* Pca2_1 ZrO2 (001) slab in vacuum (12 cation layers), polar axis c, 1×2 cell, with 1 × (O²⁻ added on the positive face and O²⁻ taken off on the negative face) per 53 Å² cell: LDA on r2SCAN+rVV10 geometries (remark: not checked against measurements; rough, as the bare film leaves this phase) energy change from the bare film (per pair of charges put on the faces, negative if favorable) 0.881 eV
* vacuum-separated HfO2 (001) slab containing 4 cation planes and constructed from the tetragonal structure (space group P42/nmc), indexed on a 3.6 × 3.6 × 5.2 Å cell, with 2 × (O replaced by 2 F) on each face per 25 Å² cell: LDA on r2SCAN+rVV10 geometries (remark: not checked against measurements; the film left that phase as it relaxed, and what it became depends on the search; the bare film is only metastable) energy change from the bare film (per O replaced by 2 F, taking up HF and giving off H2O, negative if favorable) -2.606 eV
* a free-standing (101) film of 8 cation layers cut from polar orthorhombic (Pca21) Hf0.5Zr0.5O2, polar axis c, Hf and Zr in alternate planes, with 2 × (F⁻ added on the positive face and O replaced by F on the negative face) per 37 Å² cell: r2SCAN on r2SCAN+rVV10 geometries (remark: not checked against measurements; includes the effect of the field from its faces' net charge; the bare film is only metastable; it may have no barrier to the lower form; only metastable) energy change from the bare film (per pair of charges put on the faces, taking up HF and giving off H2O, negative if favorable) -2.834 eV